{"compound": "C12H10Cl2HgN2O4", "space_group": "#2", "system": "at 1 GPa", "method": "r2SCAN+D3(BJ)", "remark": "doubtful", "me* [m₀]": 3.80}
{"compound": "NaTbO2", "space_group": "#166", "method": "PBEsol", "volume [Å^3/atom]": 13.9}
{"compound": "C2H4Sb4", "space_group": "#9", "method": "revM06", "computed VBM–CBM gap [eV]": 2.86}
{"compound": "In2HfBr2I4", "space_group": "#12", "system": "+3% biaxial strain in the (100) plane", "method": "HSE06", "distance from Hf to its farthest first-shell neighbor [angstrom]": 2.869, "strain along the (100) plane normal [%]": -1.869}
{"compound": "MnAlGe", "space_group": "#59", "system": "spins up-up-down-down", "method": "PBEsol", "cell length a [angstrom]": 3.894, "cell length b [angstrom]": 3.846, "lattice parameter c [angstrom]": 5.807, "D_calc [g cm⁻³]": 5.902, "⟨dNN⟩ [angstrom]": 2.502, "experiment": "MnAlGe (tetragonal, P4/nmm): density 5.65 g/cm³"}
{"compound": "BeCu2GeS4", "space_group": "I-4", "system": "-1% biaxial strain in the (001) plane", "method": "PET-OMat-S+D3(BJ) (machine-learned potential)", "volume [Å^3/atom]": 16.7}
{"compound": "NbNi8", "space_group": "#139", "system": "+1.5% biaxial strain in the (100) plane, other dimensions held", "method": "PBEsol", "DOS within ~0.2 eV of EF [states/eV per atom]": 1.325, "electron spin polarization in an energy window around EF [%]": -22.47, "maximum local spin moment [Bohr magnetons]": 0.148, "E_strained − E_unstrained [meV atom⁻¹]": 7.467, "average in-plane stress (tensile positive) [GPa]": 7.397}
{"compound": "Ta3As4", "space_group": "#139", "method": "MACE-MPA-0 (machine-learned potential)", "Hill-averaged shear modulus GH [GPa]": 104.0, "Young's modulus (Voigt–Reuss–Hill average) [GPa]": 257.4, "elastic stiffness c11 [GPa]": 312.6, "elastic stiffness c12 [GPa]": 161.4, "elastic stiffness c13 [GPa]": 86.29, "elastic stiffness c33 [GPa]": 222.8}
{"compound": "Hf2Cu2AlSiAs2", "space_group": "#115", "method": "HSE06", "remark": "without LO-TO splitting", "highest optical phonon frequency at Γ [cm^-1]": 343}
{"compound": "YCsO2", "space_group": "#194", "method": "RS-DDH", "strong-absorption onset (α = 10 μm⁻¹) [eV]": 5.356, "power reflection coefficient at 589 nm [%]": 8.722, "RI at 589 nm": 1.838, "optical constant k at λ = 589 nm": 0.000, "RI at 193 nm": 2.097, "optical constant k at λ = 193 nm": 0.266}
{"compound": "Y2FeC2", "space_group": "#12", "system": "-3% biaxial strain in the (001) plane", "method": "PBEsol", "net magnetization [μB per atom]": 0.09}
{"compound": "BaSrPd2Rh4In8", "space_group": "#10", "method": "PET-OMat-S (machine-learned potential)", "lowest Γ-point phonon frequency excluding acoustic modes (imaginary reported as negative) [cm^-1]": 53.07}